Simulation summary

Calculations on a manganese–boron defect pair (Mn_i–B_Si) in diamond cubic Si [Fd-3m] (charge +1, spin 5/2, about C3v symmetry, nucleus: Si with 1 B at 2.18 Å, 3 Si at 2.37 to 2.48 Å and 1 Mn at 2.60 Å, 2.6 Å from the atom with the most spin, mean of 3 alike) with DFT-HSE06 (remark: the isotropic part lacks core polarization) yield an isotropic ²⁹Si hyperfine coupling a of -2.71 MHz and an axial ²⁹Si hyperfine coupling b (A∥ = a + 2b) of -1.48 MHz.

Calculations on interstitial hydrogen in zincblende SiC (3C polytype, charge 0, spin 1/2, about Cs symmetry, nucleus: Si with 1 H at 1.66 Å and 3 C at 1.82 Å, with the most spin) with PBEsol on HSE06 geometries (remark: this charge is never the stable one; the cell is far too small for this state; the isotropic part lacks core polarization) yield an isotropic ²⁹Si hyperfine coupling a of -30.3 MHz and an axial ²⁹Si hyperfine coupling b (A∥ = a + 2b) of -14.3 MHz.